Calculated properties

compound; space group; system; method; result
Sr3Ca3Pt3Ag2Au; C2; -; optB88-vdW; near-Fermi-level density of states (DOS, window half-width ≈ 0.4 eV) 0.413 states/eV per atom
tetragonal Rh3Al2In; P4/mmm, No. 123; -; r²SCAN+D3(BJ); volume per atom 14.1 A^3/atom
orthorhombic Ti4Bi2Sb5As; Amm2, No. 38; -; hybrid DFT (HSE06); "near-Fermi-level density of states (DOS, window half-width ≈ 0.4 eV) 0.274 states/eV per atom; ΔH_mix relative to Ti2BiSb3 (Fmm2) and Ti2BiAs3 (Fmm2) 11.48 meV/atom"
MgTiIrAl; F-43m; -; PBEsol on HSE06 bands+SOC; "μn (directional avg., T = 300 K) 11.05 cm² V⁻¹ s⁻¹; electron mobility at 300 K averaged over directions in the strained plane 11.05 cm² V⁻¹ s⁻¹; electron mobility perpendicular to the strained plane at 300 K 11.05 cm² V⁻¹ s⁻¹; directionally averaged hole mobility at 300 K 73.30 cm² V⁻¹ s⁻¹; mean in-plane hole mobility at 300 K (plane of strain) 73.30 cm² V⁻¹ s⁻¹; component of the hole mobility tensor normal to the strained plane at 300 K 73.30 cm² V⁻¹ s⁻¹"
rhombohedral Ga4AlN2As3; R3m, No. 160; -; r²SCAN+D3(BJ); near-Fermi-level density of states (DOS, window half-width ≈ 0.2 eV) 0.093 states/eV per atom
monoclinic Mg2Si2PSbAs2; C2, No. 5; biaxially strained by +1.5% in the (001) plane; DFT-PBEsol; volume per atom 24.5 A^3/atom
rhombohedral Ba4As2HBr; R-3m, No. 166; biaxially strained by +3% in the (0001) plane; hybrid DFT (HSE06); calculated band-gap energy 2.03 eV
orthorhombic W2CuPd3; Pmm2, No. 25; keeping the W2PtPd3 lattice; WC; near-Fermi-level density of states (DOS, window half-width ≈ 0.2 eV) 0.588 states/eV per atom
Be2Cd4SeTe5; P3m1; -; PET-OMat-S (machine-learned potential); "second-order elastic constant C44 12.68 GPa; Poisson's ratio (Voigt–Reuss–Hill average) 0.330; polycrystalline P-wave velocity 3.351 km/s; polycrystalline transverse sound velocity 1.688 km/s; θD from elastic constants 180.3 K"
monoclinic In2SnGeBi2; Pm, No. 6; -; SOGGA11; volume per atom 27.1 A^3/atom
monoclinic Cd2MnI5Cl; Cm, No. 8; uniaxial strain ε = -3% along [100]; r²SCAN+rVV10; "largest local magnetic moment (spin contribution) 4.507 μ_B; strain energy 3.857 meV/atom; uniaxial stress (tension positive) -1.224 GPa"
tetragonal Ta5Rh; P4/mmm, No. 123; biaxially strained by +1% in the (001) plane; hybrid DFT (HSE06); volume per atom 17.4 A^3/atom